Calculated properties

Compound  Space group  Method  Result
MnNaGeF$_5$  #15  r²SCAN+U shifted to the HSE06 gap  zero-frequency electronic refractive index 1.55; high-frequency dielectric constant 2.39; refractive index n (λ = 589 nm) 1.57; long-wavelength birefringence 0.037; birefringence (λ = 589 nm) 0.045; Abbe's number 31
PuCeBr$_6$  #12  r²SCAN+rVV10 shifted to the HSE06 gap  zero-frequency electronic refractive index 1.79; high-frequency dielectric constant 3.20; refractive index n (λ = 589 nm) 1.82; long-wavelength birefringence 0.062; birefringence (λ = 589 nm) 0.069; Abbe's number 38
Rb3DyTm2Te6  C2/m  r²SCAN+rVV10 shifted to the HSE06 gap  zero-frequency electronic refractive index 2.46; high-frequency dielectric constant 6.06; refractive index n (λ = 589 nm) 2.73; long-wavelength birefringence 0.144; birefringence (λ = 589 nm) 0.251; direct absorption onset at α = 1 μm⁻¹ 2.99 eV
PuLaRbCl$_6$  #163  r²SCAN+rVV10 shifted to the HSE06 gap  zero-frequency electronic refractive index 1.85; high-frequency dielectric constant 3.41; refractive index n (λ = 589 nm) 2.27; long-wavelength birefringence 0.231; birefringence (λ = 589 nm) 0.796; direct absorption onset at α = 1 μm⁻¹ 1.68 eV
TlHgCoCl5  C2/c  r²SCAN+U+rVV10 shifted to the HSE06 gap  zero-frequency electronic refractive index 1.96; high-frequency dielectric constant 3.84; refractive index n (λ = 589 nm) 2.03; long-wavelength birefringence 0.056; birefringence (λ = 589 nm) 0.065; Abbe's number 17
SnRb$_2$AsH  #11  r²SCAN+rVV10 shifted to the HSE06 gap  zero-frequency electronic refractive index 2.48; high-frequency dielectric constant 6.16; refractive index n (λ = 589 nm) 2.88; long-wavelength birefringence 0.546; birefringence (λ = 589 nm) 1.069; direct absorption onset at α = 1 μm⁻¹ 1.18 eV
Pb3(SeO3)2Cl2  C2/c  r²SCAN shifted to the HSE06 gap + SOC  zero-frequency electronic refractive index 2.12; high-frequency dielectric constant 4.48; refractive index n (λ = 589 nm) 2.19; long-wavelength birefringence 0.149; birefringence (λ = 589 nm) 0.167; Abbe's number 20
UK$_2$Cl$_4$F$_2$  #2  r²SCAN+U shifted to the HSE06 gap  zero-frequency electronic refractive index 1.64; high-frequency dielectric constant 2.68; refractive index n (λ = 589 nm) 1.66; long-wavelength birefringence 0.081; birefringence (λ = 589 nm) 0.090; Abbe's number 45
Rb3KAg2H6  P-3m1  r²SCAN shifted to the HSE06 gap  zero-frequency electronic refractive index 1.73; high-frequency dielectric constant 3.01; refractive index n (λ = 589 nm) 1.80; long-wavelength birefringence 0.041; birefringence (λ = 589 nm) 0.049; Abbe's number 14
C$_{15}$H$_{10}$Cl$_2$O$_2$  #2  r²SCAN+rVV10 shifted to the HSE06 gap  zero-frequency electronic refractive index 1.94; high-frequency dielectric constant 3.78; refractive index n (λ = 589 nm) 2.13; long-wavelength birefringence 0.766; birefringence (λ = 589 nm) 1.094; direct absorption onset at α = 1 μm⁻¹ 2.58 eV
C$_{20}$H$_{16}$N$_2$O$_2$  #2  r²SCAN+rVV10 shifted to the HSE06 gap  zero-frequency electronic refractive index 1.93; high-frequency dielectric constant 3.73; refractive index n (λ = 589 nm) 2.07; long-wavelength birefringence 0.700; birefringence (λ = 589 nm) 0.970; direct absorption onset at α = 1 μm⁻¹ 3.20 eV
Y$_2$DyCs$_3$S$_6$  #12  r²SCAN+rVV10 shifted to the HSE06 gap  zero-frequency electronic refractive index 2.17; high-frequency dielectric constant 4.70; refractive index n (λ = 589 nm) 2.26; long-wavelength birefringence 0.050; birefringence (λ = 589 nm) 0.063; Abbe's number 16